DFT results

Q: What does PBEsol give for Sc_Zr in ZrGaAl2 (No. 123) (1 in 8)?
A: The substitution energy is -0.13 eV.

Q: What does HSE06 give for Mg_Sc (3-fold site) in Sc3P (No. 62) (1 in 24)?
A: The substitution energy is 0.81 eV.

Task: estimate the r2SCAN result for La substituting for Sc in Sc4Ir7Ge6 (Im-3m) (1 in 8).
Answer: substitution energy 0.92 eV

Task: estimate the r²SCAN+rVV10 result for In substituting for Ti in B11 TiAu (P4/nmm) (1 in 16).
Answer: substitution energy 0.88 eV

Task: estimate the MACE-MPA-0 (machine-learned potential) result for Bi_Te (next to 1 V and 2 Zr) in Zr3VTe8 (No. 166) (1 in 16) (remark: doubtful: it includes the strain energy of another functional's geometry).
Answer: substitution energy 1.30 eV

Q: What does HSE06 give for Sb_Nb in LiNbO2 (lithium niobite) (No. 194) (1 in 8) (remark: doubtful: it includes the strain energy of another functional's geometry)?
A: The substitution energy is 7.01 eV.

Task: estimate the r2SCAN result for In_Cd in Cu2CdGeTe4 (No. 121) (1 in 5) (remark: doubtful).
Answer: substitution energy 0.32 eV

Q: What does PBEsol give for Sr_Ca in CaAgAsO4 (No. 82) (1 in 4)?
A: The substitution energy is 0.14 eV.

Task: estimate the r²SCAN+SOC result for Pb substituting for Sn in Ca5Sn2Sb (Fmmm) (1 in 8) (remark: doubtful: it includes the strain energy of another functional's geometry).
Answer: substitution energy 0.17 eV

Task: estimate the optB88-vdW result for Y_Ca in ordered Ba0.5Ca0.5S (No. 194) (1 in 8) (remark: doubtful: it includes the strain energy of another functional's geometry).
Answer: substitution energy 0.36 eV

Task: estimate the LDA result for Mg substituting for Si (site 3 of 5) in SiGe (Pmm2) (1 in 16) (remark: doubtful: it includes the strain energy of another functional's geometry).
Answer: substitution energy 1.59 eV

Q: What does AM05 give for Sb_P in Sr3MgP (No. 221) (1 in 8) (remark: doubtful: it includes the strain energy of another functional's geometry)?
A: The substitution energy is 1.10 eV.

Q: What does PET-OMat-S (machine-learned potential) give for Li_Cu in Rh3CuAl4 (No. 47) (1 in 4)?
A: The substitution energy is -0.18 eV.

Task: estimate the HSE06 result for Al_Ga (site 3 of 3) in Ca2Cu3ZnGa4 (No. 115) (1 in 16) (remark: doubtful: the cells may differ in a second way, such as a distortion that only some of them made, so their differences needn't come from the stated change).
Answer: substitution energy 0.21 eV

Task: estimate the HSE06 result for Mo_W in TaW2 (No. 139) (1 in 18).
Answer: substitution energy -0.13 eV

Q: What does HSE06 give for Pt substituting for Ta in β-TaNO (P21/c) (1 in 8)?
A: The substitution energy is 9.03 eV.